When the etch step (*Si)2GeCl2 + HCl(g) → (*Si)GeCl3 + *SiH (HCl breaking the Ge-Si back bond; once the site has reacted with 1 Cl2; Ge in place of the reacting Si atom) on Si(100)-(2×1) passivated with one Cl per dimer atom (two per dimer) (periodic surface cell, 1.18 nm² in area) is calculated with transition-state theory on HSE06-D3(BJ)//r2SCAN+rVV10 with a ωB97M-V cluster correction (remark: r2SCAN+rVV10 missed its lab check on barriers; a lower path may exist; includes the strain of a crowded layer), the log10 r (r in s⁻¹ per free site) from the gas phase at 1 Torr, 25 °C is -26.5, the log10 r (r in s⁻¹ per free site) from the gas phase at 1 Torr, 250 °C is -14.1, the log10 r (r in s⁻¹ per free site) from the gas phase at 1 Torr, 600 °C is -7.3, the log10 of the unimolecular rate constant in s⁻¹ at 25 °C, adsorbed state to transition state is -21.5, the log10 of the unimolecular rate constant in s⁻¹ at 250 °C, adsorbed state to transition state is -7.6 and the log10 of the unimolecular rate constant in s⁻¹ at 600 °C, adsorbed state to transition state is -0.2. We ran transition-state theory on RPBE//r2SCAN+rVV10 on the reaction SiHCl(g) + H* → SiH2Cl* (insertion in a surface bond) at a surface C atom on H-covered 4H-SiC(000-1) (0.98 nm² cell) (remark: not checked against measurements) and found that its log10 r (r in s⁻¹ per free site), from the gas phase at 1 Torr and 1100 °C is -2.7, its log10 r (r in s⁻¹ per free site), from the gas phase at 1 Torr and 1350 °C is -1.8 and its log10 r (r in s⁻¹ per free site), from the gas phase at 1 Torr and 1600 °C is -1.2.